Calculated properties

We ran PBEsol on a two-dimensional structure of MoReSe4 (+0.75% equibiaxial in-plane strain) and found that its mean density of states in a window of roughly ±0.2 eV centred on E_F is 0.447 states/eV per atom, its strain energy E_s is 1.237 meV atom⁻¹ and its average in-plane stress (tensile positive) is 0.829 N/m.
We ran PBE on orthorhombic MgPbZnS3 (Imm2) (at a pressure of 6 GPa) and found that its mean atomic volume is 19.2 A^3/atom.
When monoclinic LiV2O4 (P21/m) is calculated with PBE, the mean density of states in a window of roughly ±0.4 eV centred on E_F is 0.511 states/eV per atom, the spin polarization P close to the Fermi level is 90.90 % and the largest local spin magnetic moment μ_spin is 1.123 Bohr magnetons.
When hexagonal TaWMo2Se8 (P-6m2) ((0001) biaxial strain, ε = -0.8%) is calculated with LDA, the mean density of states in a window of roughly ±0.4 eV centred on E_F is 0.203 states/eV per atom.
When monoclinic ordered SnS1.5Se0.5 (Pm) ((100) biaxial strain, ε = +1%) is calculated with HSE06, the calculated min. direct gap is 1.887 eV.
We ran PBE+U on trigonal Ba2RuFeO6 (P-3m1) and found that its cell length a is 5.776 Å and its c is 14.17 Å.
When trigonal SnWS3Se (P3m1) ((0001)-plane biaxial strain: +2%, cell clamped out of plane) is calculated with LDA, the calculated energy gap is 0.00 eV.
We ran SevenNet-l3i5 (machine-learned potential) on trigonal Mg2Zn2S3Se (P3m1) and found that its bulk elastic modulus is 58 GPa.
We ran PBE+D3(BJ) on HfVS4 (P-3m1) (+2% biaxial strain in the (0001) plane) and found that its magnetic moment per atom is 0.18 Bohr magnetons per atom.
We ran PBE+D3(BJ) on trigonal ordered WS1.5Se0.5 (P3m1) (+2% [11-20] uniaxial strain) and found that its hole effective mass (harmonic mean over directions) is 0.657 m₀, its strain energy E_s is 4.742 meV atom⁻¹ and its axial stress under uniaxial loading (tensile positive) is 4.216 GPa.
We ran PET-OMat-S (machine-learned potential) on rhombohedral InGa4AsSb4 (R3m) and found that its mean atomic volume is 30.1 A^3/atom.
We ran GW (G0W0@PBE) on monoclinic Sn4SSeTe2 (Pm) ((001)-plane biaxial strain: +1.6%, cell clamped out of plane) and found that its calculated energy gap is 0.95 eV.
When tetragonal hafnium germanate (HfGeO4) (P-421m) ((001) biaxial strain, ε = +1.2%) is calculated with PBEsol, the frequency of the lowest Γ-point optical mode (negative values denote imaginary frequencies) is 99.57 cm-1, the ε_∞ (isotropic average) is 4.731, the direction-averaged n(0) is 2.175 and the Δn (n_e − n_o) is 0.117.
We ran r2SCAN+rVV10 on BaCuO2 (Pmma) and found that its magnetic moment per atom is 0.25 Bohr magnetons per atom.
We ran PBE on hexagonal La5Sb3 (P63/mcm) and found that its mean atomic volume is 33.0 A^3/atom.
When tetragonal ordered W0.75Mo0.25O3 (P4/mmm) ((110) biaxial strain, ε = +1%) is calculated with LDA, the calculated min. direct gap is 0.223 eV.